Simulation summary

1. ordered Hf0.5Zr0.5O2 (space group Pc, no. 7), substitutional Ti impurity at the Hf site, M_tot = 2 μ_B at q = +2, M_tot = 1 μ_B at q = +1: HISS (remark: the same atoms are lower as another defect; such values missed their lab check) emission FWHM at 0 K for electron capture in charge state +2 0.58 eV
2. OZn, substitutional Li impurity at the Zn site paired with a substitutional In impurity at the Zn site, charge 0, atom: Li with 4 O at 1.94 to 2.00 Å, part of the defect: r2SCAN ΔSCF (remark: such values missed their lab check, which had only other elements) Li 1s core-level binding energy shift relative to substitutional Li on the Zn site in charge state -1 0.48 eV, Li 1s BE shift due to initial-state effects, relative to the Li-on-Zn defect at q = -1 0.50 eV, final-state relaxation contribution to the Li 1s BE shift (reference: Li on the Zn sublattice at charge -1) -0.02 eV
3. α-cristobalite SiO2(101) with 4.9 single silanols per nm², O atom (bonded to W; one of 2 alike) of intact adsorbed WO2Cl2, coverage 0.61 per nm²: PBEsol ΔSCF on r2SCAN+rVV10 geometries (remark: its lab check passed, but had no case like this) E_B(O 1s) (adsorbate-free surface E_vac = 0, calibrated to one experimental line) 537.33 eV, oxygen 1s core-electron binding energy shift (ΔCEBE) from the same level in the substrate -0.61 eV
4. 3C-SiC (space group F-43m), Li on Si's site, charge -1, 2 unpaired electrons, no free-carrier scattering, 1e20 defects/cm³: r2SCAN + T-matrix and Boltzmann transport (remark: this method missed its lab check on dopants that give free carriers; the defect's scattering is probably a little low; leaves out scattering by the defect's spin or reorientation; may not be converged in the phonon mesh; rough, as its electronic state depends on the k-points) k_L (T = 300 K, boundary scattering length 20 nm) 29.0 W m-1 K-1, k_L (T = 300 K, boundary scattering length 100 nm) 62.6 W m-1 K-1, k_L (T = 300 K, boundary scattering length 1000 nm) 113 W m-1 K-1
5. Al2MgO4 spinel (space group Fd-3m, no. 227), substitutional Si impurity at the Al site: DD-RSH-CAM nearest-neighbour distance d_NN of Si (neighbour: O), charge +1 1.80 Å, Si off-site displacement, q = +1 0.00 Å, nearest-neighbour distance d_NN of Si (neighbour: O), charge -1 1.77 Å, Si off-site displacement, q = -1 0.11 Å
6. monoclinic HfO2 (space group P2_1/c, no. 14), O-site vacancy paired with a substitutional Ba impurity at the Hf site, ground-state structure at each charge state q: hybrid DFT (HSE06) (remark: the supercell may bias an open shell's anisotropy; not checked against measurements) slope of defect formation energy vs. (001) biaxial tensile strain, charge state -1, Fermi level at VBM -275 meV/%, first derivative of the defect formation energy with respect to tensile strain, [100] uniaxial stress, q = -1, Fermi level pinned at the top of the valence band -81 meV/%
7. a single Au adatom on monolayer MoS2 under 1.5% of biaxial tension: DFT (PBEsol) (remark: the same calculation in r2SCAN+rVV10 missed its lab check on metal adatoms) energy of adsorption from the free atom (negative for stable adsorption) -1.034 eV
8. beta-Ga2O3 (space group C2/m, no. 12), O-site vacancy paired with a substitutional Li impurity at the Ga site, charge -1, spin 1/2, on the O site with 3 Ga at a mean 1.91 Å and the Ga site with 6 O at a mean 2.00 Å, about C1 symmetry, nucleus: Ga with 3 O at 1.85 to 1.90 Å, with the most spin: hybrid DFT (HSE06) (remark: this charge is never the stable one; the isotropic part lacks core polarization) gallium-69 contact hyperfine constant 3022 MHz, b(⁶⁹Ga) (axial hf term, A∥ = a + 2b) 85.5 MHz
9. Ti3AlC(001)/m-HfO2(001)/Ti3AlC(001) stack, Cl on C's site (0.8 Å into the electrode from the electrode's outer plane; nearest its centre are Cl at 0.0 Å, Ti at 2.3 Å and Ti at 2.3 Å) in a stack: PBEsol on r2SCAN geometries (remark: atoms' shifts narrowly missed their lab check; one small model of the interface; includes a wider rearrangement of the stack; the stack's own moments are left out) O 1s ΔBE due to the defect (initial state, single atom, r = 3.2 Å from the defect centre) 0.07 eV, Al 2p ΔBE due to the defect (initial state, single atom, r = 3.2 Å from the defect centre) -0.08 eV, Ti 2p ΔBE due to the defect (initial state, single atom, r = 3.3 Å from the defect centre) -0.07 eV, O 1s ΔBE due to the defect (initial state, single atom, r = 3.9 Å from the defect centre) 0.32 eV, initial-state O 1s core-electron binding energy shift (ΔCEBE) induced by the defect on one atom lying 4.0 Å from its centre, the lower in value of 2 classes at that radius 0.04 eV, defect-induced initial-state O 1s binding-energy shift for one atom 4.0 Å from the defect center (higher-valued of 2 site types at that distance) 0.33 eV
10. the gas-phase dissociative ionization e⁻ + Co(MeCp)(C4H6) → Co(C4H6)⁺ + MeCp + 2 e⁻, ligand: butadiene: r2SCAN-D4//ωB97X-D3(BJ) (remark: not checked against measurements) 0 K thermochemical threshold energy 10.76 eV
11. bare Ru(10-10), ordered monolayer of the phosphonic acid C4H11O3P (R-PO(OH)2 → RPO3H* + ½ H2, R = butyl): BEEF-vdW on rev-vdW-DF2 geometries (remark: this kind of calculation missed its lab check) more stable of the coverages 3.49 and 4.36 by energy per molecule 4.36 molecules/nm²
12. gaseous AsCl2(hmds), name: (bis(trimethylsilyl)amino)dichloroarsine: binary-encounter-Bethe (BEB) theory on G0W0 levels//ωB97X-D3(BJ) (remark: this method missed its lab check) maximum total electron-impact ionization cross section 38.8 Å²